Calculated properties

MgZnGa6 (space group P4/mmm), Si_Ga defect (next to 8 Ga, 2 Mg and 2 Zn), 1 out of 24
functional: DFT-PBEsol
substitutional energy: 0.53 eV

HfTi4N5 (space group I4/mmm), (110) surface, 6.4 Å film
functional: DFT-HSE06
theoretical VBM–CBM gap: 0.00 eV

ScAgHfSe4 (space group Imma)
functional: BLYP
E_f: -1.34 eV per atom

(110) Fe2Co surface (space group I4/mmm), 9.9 Å thick
functional: DFT-HSE06
remark: doubtful: the cells may be in different spin or electronic states, so their differences needn't come from the stated change
net magnetization: 2.64 μB/atom